Calculated properties

* Cu₂O(100) with a bridging OH density of 5.6 nm⁻², as a model of the native oxide on Cu, reaction Mo(C6H6)2 → C12H11Mo* + H* (by C-H scission), 1.43 nm² cell: optB88-vdW//r2SCAN+rVV10 (remark: not checked against measurements; a structure isn't fully relaxed) reaction energy (from the separated reactants to the adsorbed products, with the surface annealed) -0.93 eV
* the reaction CHCHCHCHCH* → CHCHCHCHC* + H* on Ru(10-11): RPBE//rev-vdW-DF2 (remark: not checked against measurements) reaction energy (each species adsorbed separately) -0.63 eV
* CCHCHCHCHC* → CCHCHCHCC* + H* on Ir(111): rev-vdW-DF2 (remark: not checked against measurements) reaction energy (each species adsorbed separately) 0.47 eV
* elementary step *SiCl₃N(C(CH₃)(NCH₃))(CH₃) → *SiCl₂N(C(CH₃)(NCH₃))(CH₃) + *Cl over CoSi₂(111) (Si-terminated): RPBE//rev-vdW-DF2 (remark: not checked against measurements; a lower, chelated state may have been missed) reaction energy (each species adsorbed separately) -1.64 eV
* CCHCHCHCCH₂CH₂CO* → CCHCHCHCCHCH₂CO* + H* on Rh(211): RPBE//rev-vdW-DF2 (remark: not checked against measurements) reaction energy (each species adsorbed separately) 0.00 eV
* reaction Mo(CH₃)F₄* + H* → MoF₄* + CH₄* on the Mo(110) surface: RPBE//rev-vdW-DF2 (remark: this method puts whole depositions too far uphill) reaction energy (each species adsorbed separately) -0.36 eV
* hydroxylated monoclinic ZrO₂ (-111) surface with a bridging OH density of 4.5 nm⁻², reaction [C2H5O]* + Hf(NMe2)4 → NMe2* + [C2H5O]Hf(NMe2)3 (Hf(NMe2)4 = tetrakis(dimethylamido)hafnium) at a full inhibitor layer of ethanol (bound by EtOH + OH* → C2H5O* + H2O; 4.5 per nm²), less one molecule per cell,, 1.33 nm² cell: ωB97M-V//r2SCAN+rVV10 (remark: not checked against measurements) reaction energy (from the separated reactants to the separated products) 2.11 eV
* non-crystalline HfO₂ with 6.7 surface OH groups per square nanometer, reaction O-H* + Ru(tmm)(CO)3 → O-Ru(CO)3(tmm·H)* (Ru(tmm)(CO)3 = tricarbonyl(trimethylenemethane)ruthenium) at a full inhibitor layer of 3-hexyne (bound by hexyne + H* → C6H11*; 2.5 per nm²), less one molecule per cell,, 1.19 nm² cell: HSE06-D3(BJ)//r2SCAN+rVV10 (remark: not checked against measurements; one patch of a glass that a learned potential made) reaction energy (from the separated reactants to the adsorbed products) -0.22 eV
* adsorbate-free MgO(100), etch step *OH + *OH → *O + H2O(g) (H2O forming from OH and a neighbouring OH; once the site has reacted with 2 HF), 1.41 nm² cell: HSE06-D3(BJ)//r2SCAN+rVV10 (remark: not checked against measurements; the initial surface may have a lower form) reaction energy (to the separated products) 1.38 eV, reaction energy (to the adsorbed products, before desorption) -0.11 eV
* methylated amorphous SiO2 (a model of SiOCH), with 2.8 Si-CH3 and 1.4 OH per nm², reaction O-[C3H9Si]* + Ta(NtBu)(NMe2)3 → O-Ta(NtBu)(NMe2)2* + [C3H9Si]NMe2 (Ta(NtBu)(NMe2)3 = (tert-butylimido)tris(dimethylamido)tantalum) at a full inhibitor layer of (dimethylamino)trimethylsilane (bound by SiMe3(NMe2) + H* → SiC3H9* + C2H7N; 0.7 per nm²), 1.45 nm² cell: HSE06-D3(BJ)//r2SCAN+rVV10 (remark: not checked against measurements; one patch of a glass that a learned potential made; the slab may have a lower form) reaction energy (from the separated reactants to the adsorbed products) -0.47 eV, reaction energy (from the separated reactants to the separated products) -0.43 eV
* SiOCN (amorphous, 11 at% H, model formula Si₄₀O₄₀N₁₈C₁₀H₁₄), reaction Si-N + HCl → Si-Cl + H-N of one molecule with one Si-N bond, at one 1.74 Å bond picked as typical, with the attacked Si bonded to 3 O and 1 N, and the leaving N to 1 H and 2 Si at angles of 107° and 139° to the bond: r2SCAN+rVV10 (remark: this method missed its lab check on reaction energies; the glass is a bond-switching model; the attacked bond doesn't fully break) reaction energy (from the free gas and the empty glass, negative if favourable) 0.76 eV
* *SiClF₂ → *SiF₂ + *Cl on NbSi₂(10-12) (Si-terminated): optB88-vdW//rev-vdW-DF2 (remark: not checked against measurements) reaction energy (each species adsorbed separately) -0.24 eV
* Mo native oxide, modeled as a-MoO₃ with 4.1 OH/nm², reaction butanal → butanal* (bound by its C and its O), 1.46 nm² cell: rev-vdW-DF2//r2SCAN+rVV10 (remark: not checked against measurements; one patch of a glass that a learned potential made) reaction energy (from the separated reactants to the adsorbed products) -0.56 eV
* the reaction Si3H8* → SiH3SiH2* + SiH3* on Si-terminated C54-TiSi2(111) precovered with 8.8 Si per nm², 1.36 nm² cell: rev-vdW-DF2 (remark: not checked against measurements) reaction energy (each species adsorbed separately) -0.88 eV
* *SiH₂ → *SiH + *H on the Co/Si-terminated CoSi(100) facet: RPBE//rev-vdW-DF2 (remark: not checked against measurements) reaction energy (each species adsorbed separately) 0.24 eV
* transfer of one hydrogen atom from adsorbed CH₃C(CH)(CH₂)NH₂ to the Mo/N-terminated β-Mo₂N(001) surface to leave adsorbed CH₃C(C)(CH₂)NH₂: r2SCAN+rVV10//rev-vdW-DF2 (remark: not checked against measurements) reaction energy (each species adsorbed separately) -0.13 eV
* reaction SiBr* + H* → HBr* + Si* on Si-terminated tetragonal WSi₂(112): rev-vdW-DF2 (remark: not checked against measurements) reaction energy (each species adsorbed separately) 1.31 eV
* otherwise H-covered 4H-SiC(0001), reaction BH2* → BH* + H* (decomposition of an adsorbed fragment; the group's H moves to a surface Si atom that is two bonds from its site) at two neighbouring top atoms (Si-BH2 and bare Si), 0.98 nm² cell: HSE06-D3(BJ)//r2SCAN+rVV10 (remark: not checked against measurements) reaction energy 0.42 eV
* clean Si(001)-2×1 whose outermost atomic layer is Ge, reaction Sb (second layer) + Ge (top layer) → Sb (top layer) + Ge (second layer) (direct exchange between the top two layers; the two bonded atoms swap places directly, with no adatom or vacancy to help), 2.36 nm² cell: HSE06-D3(BJ)//r2SCAN+rVV10 (remark: not checked against measurements) reaction energy -0.55 eV, reaction energy (to the product, at the best site found) -0.73 eV
* clean (100) surface of TiN, reaction Ru(chd)(CO)3 → C9H7O3Ru* + H* (by C-H scission, on the surface's metal atoms; Ru(chd)(CO)3 = tricarbonyl(1,3-cyclohexadiene)ruthenium), 1.16 nm² cell: optB88-vdW//r2SCAN+rVV10 (remark: not checked against measurements) reaction energy (from the separated reactants to the adsorbed products, with the surface annealed) -1.02 eV
* amorphous Si₃N₄ with 4.3 × 10¹⁴ F/cm² and 4.3 × 10¹⁴ NH/cm², reaction Mo(CO)6 → Mo(CO)5* + CO, 1.16 nm² cell: rev-vdW-DF2//r2SCAN+rVV10 (remark: not checked against measurements; its edge-sharing tetrahedra may be unusually reactive; one patch of a glass that a learned potential made; the slab has a lower form) reaction energy (from the separated reactants to the adsorbed products) 0.25 eV, reaction energy (from the separated reactants to the separated products) 0.48 eV, desorption energy of the gaseous product 0.23 eV
* Si₀.₅Ge₀.₅(100)-(2×1), with one Cl on each dimer atom, etch step (*Si)2GeCl2 → the surface without it + GeCl2(g) (GeCl2 leaving; once the site has reacted with 1 Cl2), at a site where one Ge atom starts bonded to Cl at 2.14, Cl at 2.24, Si at 2.37, Si at 2.46 Å, 1.22 nm² cell: rev-vdW-DF2//r2SCAN+rVV10 (remark: not checked against measurements; includes the strain of a crowded layer; one random arrangement of the alloy) reaction energy (to the adsorbed products, before desorption) 0.34 eV
* hydrogenated amorphous silicon carbonitride (a-SiCN:H, 39 at.% H, Si₃₆N₂₂C₂₈H₅₄ cell), reaction Si-H + HCl → Si-Cl + H2 of one molecule with one Si-H bond, at one 1.5 Å bond picked for a low product, with the attacked Si bonded to 1 H, 1 N and 2 C, and the leaving H to 1 Si: r2SCAN on r2SCAN+rVV10 geometries (remark: the same calculation in r2SCAN+rVV10 missed its lab check on reaction energies; the glass is a bond-switching model) reaction energy (from the free gas and the empty glass, with the by-product removed to the gas, negative if favourable) -1.05 eV
* non-crystalline Al₂O₃ with 7.2 surface OH groups per square nanometer, reaction O-H* + hexyne → O-(hexyne·H)* (hexyne = 3-hexyne), 1.11 nm² cell: optB88-vdW//r2SCAN+rVV10 (remark: not checked against measurements; includes a surface proton's move; one patch of a glass that a learned potential made; the slab has a lower form) reaction energy (from the separated reactants to the adsorbed products, with the surface annealed) -0.74 eV